Computed values

trigonal ordered In0.75Ga0.25Te0.25Se0.75 (P3m1), substitutional bismuth impurity at the selenium site (site 3 of 3), site fraction 1/12
functional: PBE+D3(BJ)
remark: doubtful: the moment doesn't fit the electron count, so bands are partly filled on this k-mesh
total spin magnetic moment of the cell: 0.752 μ_B
maximum atom-resolved spin moment: 0.073 μ_B

rhombohedral ordered Cd0.5Zn0.5Se0.25Te0.75(11-20) slab (R3m), 8.9 Å thick film
functional: DFT-PBE
ionization energy: 5.36 eV

tetragonal BVS4(100) slab (I-4), 10.1 Å thick film
functional: DFT-r2SCAN
ionization energy: 5.40 eV

orthorhombic Mn2GaSi(100) slab (Pmn21), 7.7 Å thick film
functional: DFT (LDA)
remark: doubtful: it includes the strain energy of another functional's geometry
surface energy γ: 1.93 J/m^2